DFT results

According to DFT (r2SCAN), the (1 0 -1) La2Hf3N6 surface (C2/m, no. 12) has an ionization energy of 3.43 eV.
At the r2SCAN+rVV10 level, ReN2H (P3m1, no. 156) shows a formation enthalpy of -0.27 eV/atom.